With LAK on r2SCAN geometries, we obtain for a Zn atom (bonded to 4 O at 1.94 to 2.02 Å) in indium zinc oxide (amorphous, 1 In per 3 Zn) (defect-free, quenched sample 5) (remark: such values missed their lab check; a learned potential made the glass) a ⁶⁷Zn C_Q of 14.5 MHz.

Calculations on a Zn atom (with a share of the trapped electrons; neighbours O at 1.90, 1.99 and 2.07 Å; nearest metal Ga at 2.38 Å; 4.61 Å from the defect) at an O vacancy holding one H (charge -1; as H on metal; the missing O was bonded to 2 Ga and 1 Zn; nearest metals Ga at 1.7 Å, Zn at 1.9 Å, Ga at 2.5 Å, Zn at 3.2 Å and Ga at 3.3 Å) in amorphous In-Ga-Zn-O (In:Ga:Zn = 1:3:6) with LAK on r2SCAN geometries (remark: such values missed their lab check; a learned potential made the glass; it may ionize in a larger cell; metals trap two of the electrons, and in HSE06 such forms are almost never as stable as charge +1) yield a ⁶⁷Zn C_Q of -24.6 MHz and an EFG tensor asymmetry of 0.39.

Calculations on a Zn atom (bonded to 4 O at 1.87 to 2.06 Å) in amorphous InGaZnO4 generated with a cooling rate of 3 K/ps (defect-free, quenched sample 6) with r2SCAN with semicore states (remark: such values missed their lab check; a learned potential made the glass) yield a ⁶⁷Zn C_Q of 21.5 MHz.

Calculations on a Zn atom (bonded to 3 O at 1.84 to 2.01 Å) in gallium zinc oxide (amorphous, 1 Ga per 2 Zn) (defect-free, quenched sample 7) with r2SCAN with semicore states (remark: such values missed their lab check; a learned potential made the glass) yield a ⁶⁷Zn C_Q of 54.6 MHz.

Calculations on a Zn atom (bonded to 4 O at 1.94 to 2.05 Å) in amorphous In-Zn oxide (In:Zn = 1:5) (defect-free, quenched sample 4) with LAK on r2SCAN geometries (remark: such values missed their lab check; a learned potential made the glass) yield a ⁶⁷Zn C_Q of 15.6 MHz.

With r2SCAN with semicore states, we obtain for a Zn atom (bonded to 4 O at 1.89 to 2.11 Å) (the highest in coupling of 3 such) in gallium zinc oxide (amorphous, 1 Ga per 5 Zn) (defect-free, quenched sample 3) (remark: such values missed their lab check; a learned potential made the glass) a ⁶⁷Zn C_Q of 26.0 MHz.

Calculations on a Zn atom (bonded to 3 O; 2.37 Å from the defect) at interstitial H (charge -1; as a hydroxyl; nearest metals Zn at 2.4 Å, Zn at 2.5 Å, Ga at 2.6 Å, Zn at 2.7 Å and Ga at 2.9 Å) in gallium zinc oxide (amorphous, 1 Ga per 1 Zn) with DFT (r2SCAN) (remark: such values missed their lab check; a learned potential made the glass; metals trap two of the electrons) yield a ⁶⁷Zn C_Q of 47.4 MHz and an EFG tensor asymmetry of 0.83.

Calculations on a Zn atom (bonded to 5 O; 3.98 Å from the defect) at an O vacancy (charge +2; the missing O was bonded to 2 In and 2 Zn; nearest metals Zn at 2.2 Å, Zn at 2.2 Å, Ga at 2.7 Å, In at 2.8 Å and In at 2.9 Å) in amorphous In-Ga-Zn oxide (In:Ga:Zn = 1:1:4) with DFT (r2SCAN) (remark: such values missed their lab check; a learned potential made the glass) yield a ⁶⁷Zn C_Q of 32.5 MHz and an EFG tensor asymmetry of 0.73.